Calculated properties

We ran r2SCAN+rVV10 on the reaction NH2* → NH* + H* (decomposition of an adsorbed fragment; the group's H moves to a surface C atom that is two bonds from its site) at two neighbouring atoms of a step's edge (C-NH2 and bare C) on otherwise H-covered 4H-SiC(0001) with bilayer steps (2.62 nm² cell) (remark: not checked against measurements; the reference surface relaxed to a lower form) and found that its reaction energy, E(products) − E(reactants) is -0.36 eV. When the reaction Ge2H6(g) → GeH3* + GeH3* (dissociative adsorption) at two bonded surface atoms (bare Ge and bare Ge) on otherwise H-saturated Si(110) (1.25 nm² slab cell) is calculated with HSE06-D3(BJ)//r2SCAN+rVV10 with a ωB97M-V cluster correction (remark: not checked against measurements; other bonds change too; the product isn't quite the equation's), the ΔE_rxn from the separated reactants to the product is -0.75 eV. We ran HSE06-D3(BJ)//r2SCAN+rVV10 on the etch step (*N)3SiF + COF2(g) → (*N)2SiF2 + *N(COF) (COF2 breaking the Si-N back bond) on amorphous Si₃N₄ with surface concentrations [F] = 4.3 nm⁻² and [NH] = 4.3 nm⁻² (at the silicon atom that originally has one 1.58 Å Si-F bond and 1.73, 1.77 and 1.80 Å Si-N bonds, losing the 1.77 Å bond, 1.16 nm² per cell) (remark: not checked against measurements; its edge-sharing tetrahedra may be unusually reactive; one patch of a glass that a learned potential made; one site of one small amorphous model; the surface is metastable, as it has a lower form) and found that its reaction energy ΔEr (product relative to isolated reactants) is -1.20 eV. We ran RPBE//rev-vdW-DF2 on the loss of Cl from Al(N(CH₃)₂)2Cl* to form Al(N(CH₃)₂)2* + Cl* on the IrAl(110) facet with a mixed aluminum–iridium top layer (remark: this method puts whole depositions too far uphill) and found that its reaction energy with each species adsorbed separately is 0.26 eV. We ran RPBE//rev-vdW-DF2 on SiBrN(CH₃)₂(ads) → N(CH₃)₂(ads) + SiBr(ads) on hexagonal MoSi₂(101̄1) (Si termination) (remark: not checked against measurements) and found that its reaction energy with each species adsorbed separately is -0.24 eV. We ran rev-vdW-DF2 on surface decomposition of CH₃NH* to CH₂NH* + H* on the Si termination of NiSi₂(111) (remark: not checked against measurements) and found that its reaction energy with each species adsorbed separately is 0.64 eV. When the reaction O-[C6H11]* + Hf(NMe2)4 → O-Hf(NMe2)3* + [C6H11]NMe2 (Hf(NMe2)4 = tetrakis(dimethylamido)hafnium) at a full inhibitor layer of 3-hexyne (bound by hexyne + H* → C6H11*; 2.5 per nm²) on OH-terminated amorphous HfO₂ (6.7 OH nm⁻²) (lateral cell area: 1.19 nm²) is calculated with optB88-vdW//r2SCAN+rVV10 (remark: not checked against measurements; one patch of a glass that a learned potential made), the reaction energy to the adsorbed products, relative to the separated reactants is -0.88 eV. When TiF₄(a) → TiF₃(a) + F(a) on Si-terminated C54-TiSi₂(111) with 8.8 atoms/nm² of predeposited Si (simulation cell of 1.36 nm² in the surface plane) is calculated with RPBE//rev-vdW-DF2 (remark: this method puts whole depositions too far uphill), the reaction energy with each species adsorbed separately is 0.20 eV. When SiO* dissociation to O* and Si* on the Rh(111) surface is calculated with r2SCAN+rVV10//rev-vdW-DF2 (remark: not checked against measurements; the slab's lower magnetic state isn't used), the reaction energy with each species adsorbed separately is 0.26 eV. When the dissociation step *CC(O)CHCO → *CHC(C)O + *CO on the (111) facet of Mo is calculated with optB88-vdW//rev-vdW-DF2 (remark: not checked against measurements), the reaction energy with each species adsorbed separately is -0.04 eV. When the decomposition SiHCl₂* → SiHCl* + Cl* over Si-terminated PtSi(011), indexed with b < a < c is calculated with optB88-vdW//rev-vdW-DF2 (remark: not checked against measurements), the reaction energy with each species adsorbed separately is -0.28 eV. When H transfer from adsorbed N₂H₄ to adsorbed acac, giving Hacac* + NH₂NH*, on Ir(211) (Hacac: acetylacetone (enol), acac: acetylacetonate) is calculated with RPBE//rev-vdW-DF2 (remark: not checked against measurements), the reaction energy with each species adsorbed separately is 0.29 eV. We ran optB88-vdW//rev-vdW-DF2 on CNH* → NH* + C* on Ru(0001) (remark: not checked against measurements) and found that its reaction energy with each species adsorbed separately is -0.94 eV. When the reaction SiCl2F2* → SiClF2* + Cl* on Ni-terminated δ-Ni2Si(100) (axes b < a < c) is calculated with r2SCAN+rVV10//rev-vdW-DF2 (remark: not checked against measurements), the reaction energy with each species adsorbed separately is -1.09 eV. We ran optB88-vdW//rev-vdW-DF2 on the elementary step AlH(CH₃)Cl* → AlHCl* + CH₃* on Al₃Sc(111) with mixed Al/Sc termination (remark: this method puts whole depositions too far uphill) and found that its reaction energy with each species adsorbed separately is 0.12 eV. When the reaction [C4H9O3P]H* + Ru(EtCp)(dmpd) → [C4H9O3P]Ru(EtCp)* + Hdmpd (Ru(EtCp)(dmpd) = (2,4-dimethylpentadienyl)(ethylcyclopentadienyl)ruthenium) at a full inhibitor layer of butylphosphonic acid (bound by BuPO3H2 + OH* → PC4H10O3* + H2O; 3.4 per nm²), less one molecule per cell, on OH-terminated amorphous SiO₂ (4.1 OH nm⁻²) (lateral cell area: 1.45 nm²) is calculated with optB88-vdW//r2SCAN+rVV10 (remark: not checked against measurements; one patch of a glass that a learned potential made; the slab has a lower form), the reaction energy to the adsorbed products, relative to the separated reactants is -1.61 eV and the reaction energy from the separated reactants to the separated products is 0.41 eV.